- gas-phase dissociative ionization e⁻ + SnH2(OMe) → SnH2 + OCH3⁺ (rearranged) + 2 e⁻: CCSD(T)//ωB97X-D3(BJ) (remark: not checked against measurements) thermodynamic energy threshold E_thr at 0 K 9.35 eV
- transfer of one hydrogen atom from HCOOH* to the surface, leaving COOH*, on Ru(0001) initially covered with 1.3 EtCp groups/nm², slab cell with a surface area of 1.59 nm²: RPBE//rev-vdW-DF2 activation barrier relative to the adsorbed reactant 0.50 eV, activation barrier for the back reaction starting from separately adsorbed products 0.97 eV
- α-Zr [P63/mmc], r2SCAN structure: HSE06 + Boltzmann transport with a constant mean free path (remark: the same calculation in r2SCAN missed its lab check) ordinary RH at 295 K (H ∥ a, low-field limit, negative if electron-like) -2.55 ×10⁻¹⁰ m³/C, ordinary weak-field Hall coefficient at 295 K with the field along the c axis (negative for electron-like carriers) 0.505 ×10⁻¹⁰ m³/C, orientation-averaged normal Hall coefficient at 295 K (low field, negative for n-type conduction) -1.53 ×10⁻¹⁰ m³/C
- Al-Sc compound Al3Sc [Pm-3m], nickel-on-aluminum substitution (Ni(Al)): RPBE (remark: not checked against measurements) formation energy relative to the most stable Ni site in the extreme Al-rich limit, where a native defect has zero formation energy 0.24 eV, formation energy relative to the most stable Ni site in the extreme Sc-rich limit, where a native defect has zero formation energy 0.00 eV, formation energy relative to the most stable Ni site, at the midpoint of the chemical potential range 0.00 eV
- amorphous InGaZnO4 of low density (5.53 g/cm³), Ga atom (bonded to 4 O; 3.87 Å from the defect) at an O vacancy (charge +2; the missing O was bonded to 3 Ga and 1 Zn; nearest metals Ga at 2.1 Å, Zn at 2.3 Å, Ga at 2.4 Å, Ga at 2.4 Å and Ga at 3.1 Å): r2SCAN (remark: not checked against measurements; a learned potential made the glass; without the cell's charged background, about 0.2 eV higher per unit of positive charge; with the core hole its sign may differ) initial-state Ga 1s core-level binding energy shift relative to the Ga average in the defect-free film 0.43 eV, initial-state Ga 1s core-level binding energy shift relative to the same atom in the defect-free structure 0.25 eV
- atomic Cl adsorbed on fluorinated anatase TiO2(001), with 4.7 terminal F per nm², 0.78/nm² coverage: r2SCAN+rVV10 (remark: distant slab atoms move, so it may depend on the cell's size; the real surface's reconstruction is left out) shortest adsorbate–surface Cl–Ti distance 2.36 Å
- product complex of the gas-phase reaction HfCp2Cl2 + cyclo[NHSiH2NHSiH2] → Hf(cyclo[NSiH2NHSiH2])Cp2Cl + HCl, singlet; second reactant: a molecular model of a silazane ring of two Si; surface modeled: silicon nitride: PBE0-D3(BJ)//ωB97X-D3(BJ) (remark: not checked against measurements; a structure keeps a stray imaginary mode) enthalpy change from the free reactants at 298 K 27.8 kJ/mol
- free-standing 2H-WSe2 monolayer with Mn at the W site: HSE06 lowest-energy charge state for a mid-gap Fermi level 0.00 e, upper limit of the stable charge-state range 1 e, lowest thermodynamically stable charge state -1 e
- Hf0.5Zr0.5O2 with the monoclinic P21/c structure and dual cation substitution by Y (12.5%) and W (6.25%), fully relaxed, single Hf13Zr13Y4W2O64 SQS: r2SCAN (remark: not checked against measurements) calculated VBM–CBM gap (counting any defect levels) 2.8 eV
- thermal ALD of CoSi2 on Si-terminated CoSi2(111) from Co(acac)3, then Si2H6, doses: 10 Pa for 2 s then 100 Pa for 10 s, with 5 s purges, acac: acetylacetonate: a mean-field microkinetic model on r2SCAN+rVV10//rev-vdW-DF2 (worse than guessing on published processes) (remark: this model missed its lab check; growth from the precursor alone may be false; the model has no sink for the precursor's carbon, so any that stays limits growth; no growth of CoSi2, with solid C favoured; that may be false, as this functional puts deposition too far uphill) net Co atom uptake per ALD cycle at 200 °C 0.00 atoms/nm², net Si atom uptake per ALD cycle at 200 °C 0.00 atoms/nm², net Co atom uptake per ALD cycle at 300 °C 0.00 atoms/nm², net Si atom uptake per ALD cycle at 300 °C 0.00 atoms/nm², net Co atom uptake per ALD cycle at 400 °C 0.00 atoms/nm², net Si atom uptake per ALD cycle at 400 °C 0.00 atoms/nm²
- clean (111) surface of copper, reaction AlMe2(OiPr) → AlMe2* + OiPr* (AlMe2(OiPr) = isopropoxodimethylaluminium), in-plane cell area 0.88 nm²: r2SCAN+rVV10 (remark: not checked against measurements) final-state energy with products adsorbed, relative to reactants at infinite separation -0.96 eV
- reaction 3 MoH2Cp2(g) + SiH3N(CH3)2(g) → Mo3Si(s) + 6 CpH(g) + CH3NCH2(g) + 2 H2(g): CCSD(T) with measured sublimation enthalpies and rev-vdW-DF2's formation energy of the solid reaction enthalpy ΔH at T = 298 K -0.32 eV
- the reaction AlH3(N(CH3)3)* → AlH3* + N(CH3)3* on Al-terminated θ-CuAl2(001): optB88-vdW//rev-vdW-DF2 (remark: the same calculation in rev-vdW-DF2 missed its lab check) activation barrier relative to the adsorbed reactant 0.81 eV, transition-state level on the energy profile, with the gas-phase reactant as zero -0.91 eV
- rutile MgF2, arsenic-on-fluorine substitution (As(F)): HSE06 spectral width of the emission at room temperature (h⁺ capture, initial q = +1) 0.95 eV
- Al7 B1 N8 [Cm], magnesium-on-boron substitution (Mg(B)), chemically ordered alloy: DD-RSH-CAM (remark: a further charge may be stable; this method missed its lab check) max. stable charge state q 0.00 e, lowest stable defect charge state -1 e
- Σ83 (992)[1-10] symmetric tilt grain boundary in bcc Ta: PBEsol + Landauer transport (remark: the same calculation in r2SCAN missed its lab check; may depend on the cell's size) resistance-area product 0.594 fΩ m², electron reflection coefficient R (mean) 51.1 %, areal Landauer conductance 0.8603 ×10¹⁵ S/m²